DFT results

| compound | space group | system | method | result |
|---|---|---|---|---|
| Fe-Co-Ni compound FeCoNi | Imm2 | (100)-oriented surface, t_film = 4.9 Å | PBE | density of states N(E) averaged over approximately EF ± 0.2 eV 1.237 states/eV per atom; spin polarisation in the vicinity of the Fermi level -72.22 %; maximum local spin moment 2.947 μB |
| fluorite-type titanium(II) hydride | - | - | PW91 | density of states N(E) averaged over approximately EF ± 0.2 eV 0.588 states/eV per atom; average band velocity magnitude at EF 1.886 10⁵ m/s |